Calculated properties

WZn6 in Fm-3m, neutral W vacancy, 28-atom cell, Zn-rich / LDA / defect formation energy: 2.37 eV
MoTi7C4 in R3m, neutral Ti self-interstitial, relative to the pure elements, supercell of 24 atoms / HSE06 (remark: doubtful: it includes the strain energy of another functional's geometry) / defect formation energy: 4.79 eV
CsRbCa2Bi2 in P4mm, neutral Ca vacancy, 24-atom cell, from the pure elements / AM05 (remark: doubtful: it includes the strain energy of another functional's geometry) / defect formation energy: 3.28 eV
Al5In2AsSb6 in Imm2, neutral O in an interstitial position, relative to the pure elements, supercell of 28 atoms / r2SCAN / defect formation energy: -2.03 eV
RhBa4O in P2/m, neutral Rh-site vacancy, relative to the pure elements, supercell of 24 atoms / PET-OMAD-S (machine-learned potential) / defect formation energy: 0.64 eV
AlAuS2 in R-3m, neutral S-site vacancy, relative to the pure elements, supercell of 64 atoms / r2SCAN / defect formation energy: 2.25 eV
In3Al5P6Sb2 in Cm, neutral Cu interstitial, 48-atom cell, from the pure elements / WC (remark: doubtful: it includes the strain energy of another functional's geometry) / defect formation energy: 1.00 eV
Ni5Ge3 in P63/mcm, neutral Ni self-interstitial, 32-atom simulation cell, Ni-rich chemical potentials / r2SCAN / defect formation energy: 0.01 eV
Sb6S2Te7 in P-1, neutral Sb-site vacancy (next to 2 S and 4 Te), relative to the pure elements, supercell of 30 atoms / vdW-DF-cx (remark: doubtful: it includes the strain energy of another functional's geometry) / defect formation energy: 1.46 eV
Pt3Mo8W in P2/m, neutral Pt on the Mo site (site 5 of 5), relative to the pure elements, supercell of 24 atoms / PBEsol / defect formation energy: -0.77 eV
Cu4PdSb in F-43m, neutral Pd on the Sb site, relative to the pure elements, supercell of 24 atoms / HSE06 (remark: doubtful: it includes the strain energy of another functional's geometry) / defect formation energy: 0.08 eV
AuPd14Zr in P4/mmm, neutral O in an interstitial position, relative to the pure elements, supercell of 32 atoms / HSE06 (remark: doubtful: it includes the strain energy of another functional's geometry) / defect formation energy: 0.49 eV
γ-Ni31Si12, neutral Si-site vacancy (site 5 of 5), 43-atom simulation cell, Si-rich chemical potentials / PBEsol / defect formation energy: 2.87 eV
GaEu3O6 in Cmc21, neutral O-site vacancy (site 4 of 4), relative to the pure elements, supercell of 40 atoms / PBEsol / defect formation energy: 2.31 eV
InRhLa in P31m, neutral In-site vacancy, relative to the pure elements, supercell of 27 atoms / PET-MAD-S 1.6 (machine-learned potential) / defect formation energy: 1.96 eV
La2NTe in Cccm, neutral N self-interstitial, relative to the pure elements, supercell of 32 atoms / PBEsol / defect formation energy: -2.57 eV
ScHfAl4 in F-43m, neutral Hf vacancy, 48-atom cell, from the pure elements / HSE06 (remark: doubtful: it includes the strain energy of another functional's geometry) / defect formation energy: 2.54 eV
LaYPd4Al2 in P-6m2, neutral Pd interstitial, 32-atom cell, from the pure elements / r2SCAN / defect formation energy: -0.50 eV
Si5C3 in P3m1, neutral Li interstitial, 32-atom cell, Si-rich / r2SCAN+rVV10 (remark: doubtful: it includes the strain energy of another functional's geometry) / defect formation energy: 0.56 eV
InMgCa in P31m, neutral Mg on the In site (next to 3 Ca and 6 Mg), relative to the pure elements, supercell of 27 atoms / r2SCAN / defect formation energy: 1.18 eV
SnZn2Si2O8 in C2/m, neutral Zn on the Si site, relative to the pure elements, supercell of 26 atoms / PET-OMat-S (machine-learned potential) / defect formation energy: 5.73 eV
Mg8AuAl2 in Immm, neutral Au vacancy, 44-atom cell, from the pure elements / PET-MAD-S 1.6 (machine-learned potential) / defect formation energy: 2.17 eV
MoN in P63/mmc, neutral Mo-site vacancy (site 2 of 2), 32-atom simulation cell, N-rich chemical potentials / PET-OMat-S (machine-learned potential) / defect formation energy: -0.94 eV
TaWSSe3 in P3m1, neutral W vacancy (next to 6 Se), 36-atom cell, from the pure elements / HSE06 (remark: doubtful: it includes the strain energy of another functional's geometry) / defect formation energy: 5.86 eV